Simulation summary

Within r2SCAN meta-GGA, the (0001) surface of Ba6PtRu2O12Cl2 (P-3m1) (ending in Cl over Ba) is found to have a μ<sub>loc</sub> (topmost Ru atoms) of 1.42 Bohr magnetons.
The (001) surface of BaY2CuO5 (Pnma) (ending in Cu over 2 O) was studied in r2SCAN meta-GGA, where its μ<sub>loc</sub> (topmost Cu atoms) equals 0.44 Bohr magnetons.
The (11-1) surface of Cs<sub>3</sub>NpO<sub>2</sub>Cl<sub>4</sub> (C2/c) (outermost layer Cs<sub>2</sub>Cl, subsurface 2 Cl) was studied in r²SCAN+rVV10, where its μ<sub>loc</sub> (topmost Np atoms) equals 1.55 Bohr magnetons.
The (10-12) surface of BiRhGeO6 (P-31c) (ending in 2 O over 2 O and RhGe) was studied in r2SCAN meta-GGA, where its μ<sub>loc</sub> (topmost Rh atoms) equals 0.29 Bohr magnetons.
Within r2SCAN meta-GGA, the (013) surface of manganese aluminum germanide (MnAlGe) (Pnma) (outermost layer MnAlGe, subsurface MnAlGe) is found to have a μ<sub>loc</sub> (topmost Mn atoms) of 3.60 Bohr magnetons.
the Fe2O4Tm(01-15) surface (No. 166) (terminated by Fe over O, O and Tm) was studied in r2SCAN meta-GGA (remark: 4f moments left out), where its μ<sub>loc</sub> (topmost Fe atoms) equals 3.19 Bohr magnetons.
The (210) surface of NbCoP (Pnma) (ending in P over Nb) was studied in r2SCAN meta-GGA, where its μ<sub>loc</sub> (topmost Co atoms) equals 1.10 Bohr magnetons.
The (001) surface of SnVO(PO4) (P-1) (ending in SnO over O) was studied in r²SCAN+U, where its μ<sub>loc</sub> (topmost V atoms) equals 1.41 Bohr magnetons.